DFT results

With isotropic Eliashberg theory in PBEsol, we obtain for cubic LuRu2Sc (#225) a superconducting critical temperature Tc from the isotropic Eliashberg equations of 0.3 K.
Calculations on spinel Al2HgS4 with r²SCAN yield a high-frequency dielectric constant ε∞ (r2SCAN) of 6.77.
With a learned potential, harmonic, on a structure that the potential relaxed and DFT didn't, we obtain for tetragonal Ir2KTe2 (#139) (element: Te) a lowest Γ-point optical phonon frequency from a machine-learned potential (negative if imaginary) of 103 1/cm, a highest Γ-point phonon frequency without LO-TO splitting (machine-learning potential) of 205 1/cm, a lowest cell-doubling zone-boundary phonon frequency (MLIP, imaginary modes shown as negative) of 40 1/cm, a frequency of the most unstable phonon mode with a machine-learned interatomic potential (negative, or 0 if all modes are stable) of 0 1/cm, a phonon ω_max (MLIP) of 217 1/cm and an average vibrational frequency calculated with a machine-learned force field of 124 1/cm.
In experiments on FeP4 (C2221), the density is 4.22 g/cm³ (orthorhombic high-pressure (p), 298 K, X-ray density). Calculations on high-pressure orthorhombic iron tetraphosphide with r²SCAN yield a mass per unit volume of 4.24 g/cm^3, an energy relative to competing phases of 27 meV/atom and an atomisation energy per atom of 3.97 eV per atom.
Calculations on FeSi-type AlPd with phonons alone in r²SCAN, at 300 K yield an electron λ_mfp (300 K, r2SCAN) of 15.2 nm.
Calculations on orthorhombic Be2S3Zn (#44) (temperature: 300, bands: hse06, carriers: holes, doping: 19) with r²SCAN's bands fitted to HSE06's (with spin-orbit coupling) yield an Eg of the adopted band structure in HSE06 with spin-orbit interaction of 3.98 eV.
Calculations on orthorhombic BeLaSi3Th (#44) with r²SCAN yield a minimum over directions of the r2SCAN phonon-limited resistivity ρ at 300 K of 13.94 μΩ·cm, a ratio of the largest to the smallest principal resistivity calculated with r2SCAN of 1.69, a phonon-limited resistivity at 77 K from the Ziman formula (r2SCAN) of 2.15 μΩ·cm, a Drude mean free time of electrons at 300 K from the r2SCAN functional of 16.2 fs, an intraband plasma energy at the r2SCAN level of 3.99 eV and a r2SCAN resistivity of a square wire of width 8 nm at 300 K of 27.4 μΩ·cm.
With r²SCAN+rVV10, we obtain for LiCuZrS3 (Cmcm) a mass per unit volume of 3.98 g/cm^3 and an atomisation energy per atom of 4.86 eV per atom.